First-principles data

r2SCAN+rVV10 gives Li2CaGe2Te4 in #166 (remark: without LO-TO splitting) an ω_max(Γ) of 320 cm-1.

GGA-PBEsol predicts that Hf3TlC2 in #194 has a V/N of 16 Å^3/atom.

GGA-PBEsol gives Cr3Te4 in #12 an average transport spin polarization P (phonon scattering only) of 13 %, a largest phonon-limited transport spin polarisation along any direction of 63 %, a magnitude of the average transport spin polarization (electron–phonon scattering only) of 13 % and a phonon-limited resistivity along the most conductive direction at room temperature of 36.74 μΩ·cm.

Boltzmann equation in PET-MAD, on a structure that the potential relaxed and DFT didn't gives Ba2GeAs2P2 in #24 (temperature: 300) an average κL at room temperature (MLIP, BTE) of 1.19 W/(m·K), a κL along the highest-κL direction (BTE, MLIP, 300 K) of 1.56 W/(m·K), a LTC in the most thermally resistive direction at room temperature from the phonon Boltzmann equation with MLIP force constants of 0.91 W/(m·K), a ratio of maximum to minimum directional lattice thermal conductivity at room temperature from the Boltzmann transport equation with a machine learning interatomic potential of 1.71, an orientation-averaged phonon thermal conductivity at room temperature excluding phonon-isotope scattering (BTE with MLIP force constants) of 1.20 W/(m·K) and a relative coherence contribution to the lattice thermal conductivity at room temperature (BTE, machine-learned potential) of 15.26 %.

r²SCAN predicts that Ru3OsGa4Al4 in P3212 has a V/N of 14 Å^3/atom.

r2SCAN, for the best-conducting or the mean polarisation gives Ba2TiMoO6 in #225 an Epl of the lowest plasmon mode (best-conducting or average polarization) of 0.80 eV.

HSE gives PbAs2O6 in #162 a V/N of 13 Å^3/atom.

r²SCAN gives the (112) surface of Be2GeSiN4 in I-4 (remark: may be polar) a γ_surf of 3.1 J/m².

r²SCAN gives Mn2Fe3Co3 in #47 a V/N of 12 Å^3/atom.

a photodiode's simulation (drift-diffusion, with HSE06's gap and AMSET on r2SCAN's bands) predicts that MgZn2N2 in #164 (wavelength: 470, thickness: 500, diameter: 20, bias: 1.2, gap: HSE06, bands: semilocal) has a photodetector bandwidth of 16.13 GHz, a quantum efficiency at a wavelength of 470 nm of 99 %, an efficiency-bandwidth product of 16.00 GHz and a saturation photocurrent density of 9254.9 A/cm².

r²SCAN predicts that YGeI in #164 has a ΔEf of -1.1 eV atom⁻¹.

r²SCAN gives LiBiTe2O8 in C2/c a bulk modulus K of 88 GPa.

r2SCAN+rVV10 predicts that Pd2Pt(101) surface in #62 has a γ_surf of 2.1 J/m².

r2SCAN+rVV10 gives Mg4CuAg3Sb4 in #120 a ρ of 6.23 g/cm³, an energy relative to the most stable decomposition products of 53 meV per atom and an atomization energy per atom of 2.91 eV atom⁻¹.

a fit to the RPA's screening (on r2SCAN's bands) gives Bi2O(SeO3)2 in #138 a range-separation parameter of the model dielectric function of 1.32 Å⁻¹.

r²SCAN predicts that Cs3Nb2SbO6F6 in #13 has a calculated Eg of 2.9 eV.